DFT results

RPBE//r2SCAN+rVV10 run on bare wurtzite ZnO(10-10), reaction HfCl4 → HfCl3* + Cl* (dissociative adsorption), 1.34 nm² cell (remark: r2SCAN+rVV10 missed its lab check on barriers) finished: transition-state energy relative to the adsorbed state = 0.28 eV, transition state energy with respect to the isolated reactants = -1.61 eV, energy barrier of the reverse step = 0.26 eV
LAK on r2SCAN geometries run on O-substituted GaAs (F-43m, As-site dopant fraction 6.25%, dopant concentration 1.4×10²¹ cm⁻³), periodic array of neutral dopants, at the undoped r2SCAN lattice, no spin-orbit coupling (remark: not checked against measurements; its carriers are neither clearly free nor bound) finished: L-valley energy relative to the conduction band minimum in the undoped host = 0.276 eV
PBEsol on HSE06 geometries run on ordered Hf0.5Zr0.5O2 (space group Pc), complex of a N dopant on an O site and an O vacancy, polar orthorhombic phase, Hf and Zr in alternate (001) planes, charge 0, spin 1/2, on the O site with 1 Hf and 2 Zr at a mean 2.11 Å and the O site with 2 Hf and 2 Zr at a mean 2.19 Å, about C1 symmetry, nucleus: Zr with 6 O at 2.10 to 2.22 Å, with the most spin (remark: the isotropic part lacks core polarization) finished: axial hyperfine parameter b of ⁹¹Zr (defined by A∥ = a + 2b) = -15.6 MHz
optB88-vdW//r2SCAN+rVV10 run on amorphous Si3N4 with 4.3×10¹⁴ cm⁻² NH2 and 4.3×10¹⁴ cm⁻² NH, reaction [CHO2]* + MoCl5 → Cl* + [CHO2]MoCl4 at a full inhibitor layer of HCOOH (bound by HCOOH + NH2* → CHO2* + NH3; 4.3 per nm²), less one molecule per cell,, 1.16 nm² cell (remark: not checked against measurements; an unconfirmed saddle; its edge-sharing tetrahedra may be unusually reactive; one patch of a glass that a learned potential made; the slab has a lower form) finished: TS energy relative to separated reactants = 0.33 eV, ΔE‡ (from the adsorbed state) = 1.67 eV
r2SCAN+rVV10 run on alpha-cristobalite SiO2 (101) surface carrying 4.9 × 10¹⁴ single silanols/cm², band of the O-H stretch of OH bonded to Si (2 modes per cell) at the reacting site before the step O-H* + HfCp(NMe2)3 → O-Hf(C5H5)(NMe2)2* + HNMe2, 1.6 nm² cell (remark: such values missed their lab check in r2SCAN+rVV10) finished: intensity-weighted mean harmonic frequency = 3773 cm^-1, anharmonic vibrational frequency in the Morse approximation = 3582 cm^-1, harmonic wavenumber after deuteration (H → D) = 2748 cm^-1
r2SCAN+rVV10 run on Pt on W's site in free-standing monolayer 2H-WSe2 (remark: not checked against measurements) finished: neutral formation energy relative to fcc Pt and bcc W = 3.56 eV
ωB97X-D3(BJ) run on gaseous Pt(SiH3)(CH3)(CO)2 finished: electric dipole magnitude = 2.57 D
r2SCAN run on Cu (copper) (space group Fm-3m), in biaxial tension in (110), equal strains in the plane, free along its normal (remark: past the first instability in r2SCAN) finished: strain energy Es at biaxial strain ε = 20% = 517.2 meV/atom, strain energy Es at biaxial strain ε = 22% = 596.4 meV/atom, strain energy Es at biaxial strain ε = 24% = 676.4 meV/atom, strain energy Es at biaxial strain ε = 26% = 756.5 meV/atom
optB86b-vdW run on antiparallel bilayer of GaS sliding from AbbA BaaB to AbbA CbbC stacking, sites lettered from the bottom, anions in capitals (remark: not checked against measurements) finished: lattice parameter fixed to that of the isolated monolayer = 3.592 Å
rev-vdW-DF2//r2SCAN+rVV10 run on hydrogen-terminated InN(0001) surface, reaction Mg(C5H5)2(g) + H* → MgC5H5* + C5H6(g) (exchange with a surface group; the molecule's C atom bonds to the surface group's H atom, and the rest of the molecule stays on the surface) at a surface In atom, H on three top atoms in four, 1.30 nm² cell (remark: not checked against measurements) finished: energy of adsorption before reaction, with negative values for bound states = -0.92 eV, E(separated products) − E(separated reactants) = -0.05 eV, reaction energy excluding product desorption (separated reactants to adsorbed products) = -0.54 eV, desorption energy of the gaseous product = 0.49 eV
r2SCAN+rVV10 run on nitrogen-doped polar orthorhombic HfO2 (space group Pca2_1), N on 3.12% of anion sites, compensating V_O on 1.56% of O sites, (001) film at +2% biaxial strain, Hf32O61N2 cell finished: volume per cation site = 34.16 Å3, average polar distortion amplitude per anion, measured from the fluorite positions = 0.256 Å, (σxx + σyy)/2 with z along the plane normal, tensile positive = 8.8 GPa
r2SCAN+rVV10 run on bare RuAl(110) surface, N atom (bonded to H and 2 C, and to Ru of the surface) of intact adsorbed HNMe2, coverage 1.00 per nm² finished: d(N–H) = 1.02 Å, d(N–C) = 1.48 Å, adsorbate–surface N–Ru bond length = 2.25 Å, height above the topmost non-hydrogen atom of the adsorbate-free surface = 2.4 Å